DFT results

ωB97X-D3(BJ) run on transition state of the gas-phase abstraction Ir(EtCp)(chd) + OH → Ir(cyclo[C(CHCH3)CHCHCHCH])(chd) + H2O, doublet path; chd: 1,3-cyclohexadiene finished: magnitude of the imaginary frequency = 615 cm-1, total Hirshfeld charge on the first reactant's atoms = 0.12 e, net spin population on the first reactant's atoms = 0.32
r2SCAN+rVV10 run on (010)-oriented surface of P21/c monoclinic ZrO2, with water at a chemical potential of -1.0 eV from a free molecule's energy at 0 K, lowest termination found (remark: this method missed its lab check) finished: surface energy = 1.05 J/m²